| Formula | Space group | Case | Method | Remark | Isotropic ²⁷Al hyperfine coupling a [MHz] | Axial ²⁷Al hyperfine coupling b (A∥ = a + 2b) [MHz] |
|---|---|---|---|---|---|---|
| sapphire (Al₂O₃) | - | La replacing Al, charge +1, spin 1/2, about C1 symmetry, nucleus: Al with 6 O at 1.78 to 2.22 Å, 2.22 Å from the atom with the most spin | HSE06 | the isotropic part lacks core polarization | -20.8 | 0.39 |
| wurtzite AlN | P63mc | C on Al's site, charge 0, spin 1/2, about Cs symmetry, nucleus: Al with 4 N at 1.87 to 2.03 Å, 3.15 Å from the atom with the most spin | HSE06 | the isotropic part lacks core polarization | 84.3 | 4.72 |